DFT results

Calculations on a (100) film of InGaN2 (about 8 Å thick ({11-20} on the underlying hexagonal axes)) with PBEsol yield an ionization potential (IP) of 5.45 eV.
With HSE06, we obtain for the (010) surface of Ti5C4O (Immm) (8.5 Å film) a theoretical band gap of 0.00 eV.
Calculations on Br6 Ir1 Li2 (P-31m) with r2SCAN+D3(BJ) yield an elastic stiffness constant C13 of 6.01 GPa, an elastic stiffness constant C33 of 27.18 GPa, an elastic stiffness constant C44 of 3.34 GPa, a largest on-site spin moment of 0.487 Bohr magnetons and a Poisson's ratio ν_H in the Hill approximation of 0.317.
Calculations on a neutral N_i center in Bi1 Ga1 Zn1 (F-43m) (supercell size: 24 atoms, reference: pure elements) with PET-MAD-S 1.6 (machine-learned potential) yield a defect formation enthalpy ΔH_f of -0.12 eV.
With r²SCAN, we obtain for the (11-20) surface of ZrTa3Al2C2 (P3m1) (4.7 Å film) a density of states N(E) averaged over approximately E_F ± 0.2 eV of 0.556 states/eV per atom.
Calculations on an Au_Cd center in Ag2 Cd1 Ge1 S4 (Pna2_1) (sublattice concentration 1/4) with PBEsol yield a substitution energy E_sub of 1.82 eV.
With HSE06+D3(BJ), we obtain for a Zr_V center in Cl6 Ti1 V1 (C2/m) (sublattice concentration 1/4) a theoretical maximum bandgap in the neighbourhood of the Fermi energy of 1.470 eV, a theoretical occupied-unoccupied gap of 1.470 eV, a net spin magnetisation per cell of 1 Bohr magnetons and a largest on-site spin moment of 2.365 Bohr magnetons.
Calculations on Cd2 Hg1 S1 Se2 (110) (Cmc2_1) (12.8 Å thick film) with PBEsol yield an ionization potential (IP) of 5.69 eV.
Calculations on Bi4 S2 Sb2 Te7 (P1) with TASK yield an electron band mass of 0.20 mₑ.
With EV93, we obtain for Al1 As1 Ca2 Ge1 (010) (P2_1/m) (12.7 Å thick film) a CBM depth below vacuum of 2.79 eV.
Calculations on a nanosheet of 1T-PdSe2 (1 layer thick) with rVV10 yield a CBM depth below vacuum of 5.01 eV. As measured, PdSe2 (Pbca) has an electron affinity of 4.35 eV (nanostructure, 10.5 nm thick nanosheet).
With rVV10, we obtain for an In_Bi center (6-fold site) in laitakarite (Bi4Se3) (sublattice concentration 1/16) a substitution energy E_sub of -0.05 eV.